DFT results

crystal  space group  system  functional  remark  result
NbCo2(10-10) slab  P63/mmc, no. 194  12.2 Å thick film  r2SCAN meta-GGA  -  net magnetic moment 1.26 μB per atom
Pd8AuIn2(110) slab  C2/m, no. 12  7.7 Å thick film  SG4  -  work function 4.52 eV
PdTe2  P-3m1  Ge substituting for Pd, 1 in 9  r2SCAN meta-GGA  doubtful  density of states within about 0.4 eV of the Fermi level 0.433 states/eV per atom
Mo3Pd13  Amm2, no. 38  nickel dopant on a palladium site (site 1 of 7), 1 of 26 replaced  MACE-MPA-0 (machine-learned potential)  -  substitution energy 0.29 eV
half-Heusler LuPtSb(110) slab  -  13.7 Å thick film  r2SCAN meta-GGA  -  work function 3.68 eV
Sc3Ta2NbC6(010) slab  C2/m, no. 12  9.5 Å thick film  DFT (PBEsol)  -  density of states within about 0.2 eV of the Fermi level 0.282 states/eV per atom
PrRh2Si2  I4/mmm  (100) surface, 6.1 Å film  DFT (PBEsol)  -  surface energy 2.00 J/m²
MgZnSi2P4  I-4  -  LC-ωPBE  -  computed widest gap near the Fermi level 6.374 eV; computed gap between filled and empty levels 6.374 eV
W2VSnS8  Cm, no. 8  chromium dopant on a tungsten site (site 1 of 2), 1 of 4 replaced  PBEsol+DMFT  -  largest lasting moment of a d shell in the paramagnet 1.119 μB; largest instantaneous moment of a d shell 2.311 μB
K2Cd3SnP4  P1  -  r2SCAN meta-GGA  -  lattice constant a 4.313 Å; lattice constant b 7.497 Å; lattice constant c 9.143 Å
Au6Ag5Cu  Immm, no. 71  -  PET-OMAD-S (machine-learned potential)  without LO-TO splitting  highest zone-center phonon frequency 166 cm⁻¹
HfRuFeGa  F-43m, no. 216  -  r2SCAN meta-GGA  -  net magnetic moment 0.23 μB per atom